| Compound | Method | Remark | Result |
|---|---|---|---|
| amorphous Al40Sn35Zn25 oxide | r2SCAN+rVV10 | a learned potential made the glass | density 5.233 g cm⁻³; elastic modulus 136 GPa; average number of nearest neighbors per cation 5.05; mean bond distance 1.958 angstrom; energy of formation -2.29 eV per atom |
| non-crystalline Si0.86Ca0.14O1.11N0.5 | r2SCAN+rVV10 | a learned potential made the glass | density 2.673 g cm⁻³; elastic modulus 110 GPa; average number of nearest neighbors per cation 4.27; mean bond distance 1.826 angstrom; energy of formation -2.36 eV per atom |
| non-crystalline SiO2–CaO–TiO2 (53 mol% SiO2, 27 mol% CaO, 20 mol% TiO2) | r2SCAN+rVV10 | a learned potential made the glass | density 2.849 g cm⁻³; elastic modulus 68.7 GPa; average number of nearest neighbors per cation 4.83; mean bond distance 1.957 angstrom; energy of formation -3.15 eV per atom |
| non-crystalline HfO2–ZrO2–TiO2 (56 mol% HfO2, 39 mol% ZrO2, 5 mol% TiO2) | r2SCAN+rVV10 | a learned potential made the glass | density 7.612 g cm⁻³; elastic modulus 138 GPa; average number of nearest neighbors per cation 6.37; mean bond distance 2.109 angstrom; energy of formation -3.67 eV per atom |
| non-crystalline In2O3–HfO2–Al2O3 (42.5 mol% In2O3, 42.5 mol% HfO2, 15 mol% Al2O3) | r2SCAN+rVV10 | a learned potential made the glass | density 7.051 g cm⁻³; elastic modulus 120 GPa; average number of nearest neighbors per cation 5.64; mean bond distance 2.090 angstrom; energy of formation -2.62 eV per atom |
| non-crystalline Sb23Te67Se10 (at.%) | r2SCAN+rVV10 | a learned potential made the glass | density 5.790 g cm⁻³; elastic modulus 21.4 GPa; CN_avg 2.45; mean bond distance 2.845 angstrom; energy of formation 0.0224 eV per atom |
| non-crystalline In2O3–ZnO–ZrO2–GeO2 (35.1 mol% In2O3, 33.8 mol% ZnO, 17.6 mol% ZrO2, 13.5 mol% GeO2) | r2SCAN+rVV10 | a learned potential made the glass | density 6.220 g cm⁻³; elastic modulus 106 GPa; average number of nearest neighbors per cation 5.30; mean bond distance 2.092 angstrom; energy of formation -2.02 eV per atom |
| a-Co66B20P14 (at.%) | DFT-r2SCAN | a learned potential made the glass | density 7.735 g cm⁻³; CN_avg 11.5; mean bond distance 2.368 angstrom; energy of formation -0.113 eV per atom |
| a-Co73Hf6Si5B16 (at.%) | DFT-r2SCAN | a learned potential made the glass | density 8.961 g cm⁻³; CN_avg 12.1; mean bond distance 2.461 angstrom; energy of formation -0.0619 eV per atom |
| amorphous Hf48Y20Al17La15 oxide | r2SCAN+rVV10 | a learned potential made the glass | density 7.305 g cm⁻³; elastic modulus 137 GPa; average number of nearest neighbors per cation 6.24; mean bond distance 2.180 angstrom; energy of formation -3.70 eV per atom |
| non-crystalline In2O3–MgO–ZnO–Ga2O3 (21.9 mol% In2O3, 38.7 mol% MgO, 32.3 mol% ZnO, 7.1 mol% Ga2O3) | r2SCAN+rVV10 | a learned potential made the glass | density 5.411 g cm⁻³; elastic modulus 106 GPa; average number of nearest neighbors per cation 4.87; mean bond distance 2.055 angstrom; energy of formation -2.03 eV per atom |
| non-crystalline Ga8In7Se85 (at.%) | r2SCAN+rVV10 | a learned potential made the glass | density 4.552 g cm⁻³; elastic modulus 17.8 GPa; mean bond distance 2.455 angstrom; energy of formation -0.153 eV per atom |